triclinic ordered Hg$_{0.5}$Cd$_{0.5}$S$_{0.5}$Te$_{0.25}$Se$_{0.25}$ in #1 was studied in HSE06, where its calculated E$_g$ equals 0.42 eV.